Calculated properties

crystal	symmetry	case	method	remark	S$_{F}$, summed over both spins [Å⁻²]	mean Fermi velocity v$_{F}$ [×10⁵ m/s]	Fermi-level DOS per atom [states/(eV atom)]
α-tungsten monoboride	No. 141	-	HSE	not checked against measurements	28.7	8.45	0.236
Lu2Ni2In	Cmmm	with the a axis shorter than b	LAK	not checked against measurements	23.3	6.23	0.478
MoB (molybdenum monoboride)	No. 141	-	RPBE	not checked against measurements	29.0	6.07	0.333
Ca2Pt2Cd	Immm	-	r²SCAN	not checked against measurements	20.9	7.68	0.403